[r²SCAN] amorphous InGaZnO4 generated with a cooling rate of 3 K/ps, O atom (bonded to 1 In and 2 Ga; 3.04 Å from the defect) at an O vacancy (charge 0; the missing O was bonded to 3 In and 1 Zn; nearest metals In at 1.4 Å, In at 2.0 Å, In at 2.7 Å, Zn at 2.7 Å and Ga at 3.1 Å) (remark: not checked against measurements; a learned potential made the glass; it may ionize in a larger cell; with the core hole its sign may differ): O 1s XPS binding energy shift (initial-state approximation) referenced to the mean of all O sites in the defect-free film = -0.54 eV, initial-state chemical shift of the O 1s XPS binding energy from the same atom's defect-free value = -0.14 eV